DFT-PBEsol run on copper gallium oxide (CuGaO2) in Pna2_1 finished: onset of strong absorption (10 per μm) = 1.867 eV, reflectance at 589 nm = 19.90 %, refractive index at 589 nm = 2.425, extinction coefficient at 589 nm = 0.615, refractive index at 193 nm = 1.846, extinction coefficient at 193 nm = 0.778
DFT-HSE06 run on WTa2ZrC4 in C2/m finished: volume = 11.2 Å³/atom
PET-OMAD-S (machine-learned potential) run on Cu9In4 in P-43m, at 5 GPa finished: volume = 13.7 Å³/atom
DFT-PBEsol run on Sn4AlAu3La2 in P-4m2 finished: formation energy = -0.59 eV/atom
HSEsol run on Ni2Ti4Si3Ge in Amm2 finished: calculated band gap = 0.00 eV
SOGGA run on ordered CdS0.25Se0.75 in Cmmm finished: formation energy = -0.46 eV/atom
DFT-r2SCAN run on Pd2TiO6 in P-31m finished: volume = 10.4 Å³/atom
optB88-vdW run on Ni2Sr2CP2 in C2/m (remark: doubtful: it includes the strain energy of another functional's geometry) finished: formation energy = -0.63 eV/atom
DFT-r2SCAN run on ZrSrN2 in I-42d, at a pressure of 4.5 GPa finished: electron effective mass = 0.67 m_e
DFT-HSE06 run on PbHgSe2 in I-42d finished: calculated smallest direct gap = 1.982 eV, hole mass (harmonic mean over directions) = 0.845 m_e
revM06 run on ordered Zr0.75Ti0.25O2 in I-42m, under biaxial strain of +0.8% in the (001) plane finished: calculated smallest direct gap = 7.353 eV
DFT-r2SCAN run on Ga4Sc2Er in I4/mmm finished: largest spin moment on one atom = 2.612 μB